DFT results

LAK on r²SCAN geometries gives an O atom (bonded to 2 In and 2 Zn; 2.88 Å from the defect) at an O vacancy (charge 0; the missing O was bonded to 1 In, 1 Ga and 2 Zn; nearest metals Zn at 1.8 Å, Ga at 1.9 Å, In at 2.0 Å, Zn at 2.5 Å and Zn at 3.7 Å) in amorphous InGaZnO<sub>4</sub> cooled from the melt at 270 K/ps (remark: such values missed their lab check; a learned potential made the glass) a nuclear quadrupole coupling constant C_Q of ¹⁷O of 1.74 MHz.